First-principles data

formula, symmetry, theory, result, measured
elpasolite cesium sodium lanthanum bromide, Fm-3m, r²SCAN+rVV10, modulus of rigidity (G) 10.0 GPa; Young's modulus of elasticity 25.6 GPa; ν 0.28; D_calc 4.00 g/cm³; inverse volume compressibility 19.3 GPa; A^U 0.94, "Cs2NaLaBr6 (elpasolite): density 3.93 g/cm³ (single crystal, Ce-doped)"
monoclinic Sr2Co2O5, Cm, r²SCAN+U, formation energy per atom -2.05 eV atom⁻¹, -
monoclinic Cs2PrSmS4, P2/m, r²SCAN+rVV10, m_e* (DOS) 1.2 m0; effective conduction band density of states (300 K) 3.2e+19 cm^-3; energy separation between the two lowest conduction bands 0.00 eV; valence-band hole effective mass 1.0 m0; m_dh* 1.9 m0; N_v at 300 K 6.7e+19 cm^-3, -
monoclinic VMoO5 (vanadyl molybdate), Cm, r²SCAN+U+rVV10, "linear pressure coefficient of E_g -15.2 meV/GPa; calculated volume deformation potential of the band gap a_V 1.24 eV; calculated direct band gap deformation potential ∂E_g,dir/∂ln V 0.86 eV; normalized volume derivative of the magnetic moment, (V/M)(dM/dV) 0.03; inverse volume compressibility 81.7 GPa", -
CaFe3Al9, C2/m, r2SCAN, bulk modulus B_0 102 GPa, -
orthorhombic CaLa3Sn2, Ibam, r2SCAN, (ρλ)_max (worst transport axis) 120 ×10⁻¹⁶ Ω m²; spin polarisation of the current 84 %, -
trigonal Mg2SnCl6, P-31m, r²SCAN+rVV10, "Sn 5s electron count per atom (filled states) 2.0; tin 5s band centre (filled states only, valence band top at zero) -4.44 eV; Sn 5p electron count per atom (filled states) 1.2; Cl 3p electron count per atom (filled states) 5.7; chlorine 3p band centre (filled states only, valence band top at zero) -2.61 eV", -
orthorhombic SrSiN2, Pna2_1, r²SCAN + spin-orbit coupling, spin-splitting energy ΔE (VB) 3 meV; spin splitting Δ_CB 9 meV; linear spin-splitting coefficient of the conduction band 0.10 eV Å, -